DFT (PBE) gives the (11-20) surface of AgCd (P-6m2) (7.5 Å film) (remark: doubtful: it includes the strain energy of another functional's geometry) a surface energy σ of 0.68 J m-2.